First-principles data

LDA gives La-doped rutile TiO₂ with 2 La replacing Ti and 1 O vacancy per 16 formula units (lowest arrangement found, stress-free, space group P1, the ideal rutile cell's axes a ≤ b, single domain at 0 K and fixed strain) (remark: the same calculation in r2SCAN+rVV10 missed its lab check; the rutile cell is partly reconstructed; the rutile cell can't hold a distortion that may lower it; the cell is polar, so this may be a frozen ferroelectric's response; undoped rutile TiO2 comes out much too soft) a b-axis static dielectric constant of 61.1.